Task: estimate the r²SCAN result for CoRu4Al5 (P4/mmm).
Answer: average atomic basin volume of cobalt from Bader analysis 17.5 Å3, average atomic basin volume of ruthenium from Bader analysis 21.6 Å3 and average atomic basin volume of aluminum from Bader analysis 5.1 Å3

Q: What does r²SCAN give for monoclinic N₄Na₂NpTh (P2/m, No. 10)?
A: The average atomic basin volume of sodium from Bader analysis is 9.3 Å3, the average atomic basin volume of thorium from Bader analysis is 19.7 Å3, the average atomic basin volume of neptunium from Bader analysis is 15.9 Å3 and the average atomic basin volume of nitrogen from Bader analysis is 17.7 Å3.

Task: estimate the r2SCAN+U+rVV10 result for monoclinic Cl₇CrIn₄ (C2/m, No. 12).
Answer: average atomic basin volume of indium from Bader analysis 26.8 Å3, average atomic basin volume of chromium from Bader analysis 10.0 Å3 and average atomic basin volume of chlorine from Bader analysis 28.2 Å3

Task: estimate the r²SCAN result for Ba5LaPt4 (C2/m).
Answer: average atomic basin volume of barium from Bader analysis 39.8 Å3, average atomic basin volume of lanthanum from Bader analysis 22.9 Å3 and average atomic basin volume of platinum from Bader analysis 39.4 Å3

Q: What does r²SCAN give for trigonal BaF₆GaIn (P3m1, No. 156)?
A: The average atomic basin volume of barium from Bader analysis is 23.5 Å3, the average atomic basin volume of indium from Bader analysis is 23.2 Å3, the average atomic basin volume of gallium from Bader analysis is 6.5 Å3 and the average atomic basin volume of fluorine from Bader analysis is 13.5 Å3.

Q: What does r2SCAN+rVV10 give for triclinic Bi₂CaF₁₂ (P1̄, No. 2)?
A: The average atomic basin volume of calcium from Bader analysis is 11.9 Å3, the average atomic basin volume of bismuth from Bader analysis is 11.7 Å3 and the average atomic basin volume of fluorine from Bader analysis is 15.4 Å3.

Q: What does r2SCAN+rVV10 give for triclinic C₁₁H₁₆Cl₂HgN₄ (P1̄, No. 2)?
A: The average atomic basin volume of nitrogen from Bader analysis is 11.1 Å3, the average atomic basin volume of hydrogen from Bader analysis is 6.4 Å3, the average atomic basin volume of mercury from Bader analysis is 21.9 Å3, the average atomic basin volume of carbon from Bader analysis is 9.7 Å3 and the average atomic basin volume of chlorine from Bader analysis is 31.7 Å3.

Q: What does r2SCAN+rVV10 give for rhombohedral As₆Ca₁₂N (R3̄, No. 148)?
A: The average atomic basin volume of calcium from Bader analysis is 16.8 Å3, the average atomic basin volume of arsenic from Bader analysis is 50.9 Å3 and the average atomic basin volume of nitrogen from Bader analysis is 28.6 Å3.

Q: What does r²SCAN give for monoclinic Al₂BaO₆Te (C2/c, No. 15)?
A: The average atomic basin volume of barium from Bader analysis is 23.0 Å3, the average atomic basin volume of aluminum from Bader analysis is 3.7 Å3, the average atomic basin volume of tellurium from Bader analysis is 17.6 Å3 and the average atomic basin volume of oxygen from Bader analysis is 16.9 Å3.

Task: estimate the r²SCAN result for tetragonal CuGa₅Hf (P4/mmm, No. 123).
Answer: average atomic basin volume of hafnium from Bader analysis 14.9 Å3, average atomic basin volume of copper from Bader analysis 13.2 Å3 and average atomic basin volume of gallium from Bader analysis 17.5 Å3

Task: estimate the r²SCAN result for Hf2Ni2Ir (P4/mbm).
Answer: average atomic basin volume of hafnium from Bader analysis 12.5 Å3, average atomic basin volume of nickel from Bader analysis 14.2 Å3 and average atomic basin volume of iridium from Bader analysis 22.2 Å3

Task: estimate the r²SCAN result for monoclinic CrHfLiSe₄ (P2/m, No. 10).
Answer: average atomic basin volume of lithium from Bader analysis 3.8 Å3, average atomic basin volume of chromium from Bader analysis 10.8 Å3, average atomic basin volume of hafnium from Bader analysis 13.0 Å3 and average atomic basin volume of selenium from Bader analysis 31.9 Å3

Task: estimate the r2SCAN+rVV10 result for triclinic As₂BaSe₆Te₂ (P1̄, No. 2).
Answer: average atomic basin volume of barium from Bader analysis 28.4 Å3, average atomic basin volume of arsenic from Bader analysis 22.5 Å3, average atomic basin volume of tellurium from Bader analysis 28.7 Å3 and average atomic basin volume of selenium from Bader analysis 33.4 Å3

Q: What does r²SCAN give for Hf3FeGa3Ge2 (P-62m)?
A: The average atomic basin volume of hafnium from Bader analysis is 14.9 Å3, the average atomic basin volume of iron from Bader analysis is 14.2 Å3, the average atomic basin volume of gallium from Bader analysis is 15.4 Å3 and the average atomic basin volume of germanium from Bader analysis is 21.8 Å3.

Task: estimate the r²SCAN result for L10 PtZn (P4/mmm, No. 123).
Answer: average atomic basin volume of platinum from Bader analysis 18.4 Å3 and average atomic basin volume of zinc from Bader analysis 9.9 Å3

Task: estimate the r²SCAN result for Pb4AlSb3O13 (R3m).
Answer: average atomic basin volume of lead from Bader analysis 20.6 Å3, average atomic basin volume of aluminum from Bader analysis 3.5 Å3, average atomic basin volume of antimony from Bader analysis 8.9 Å3 and average atomic basin volume of oxygen from Bader analysis 13.1 Å3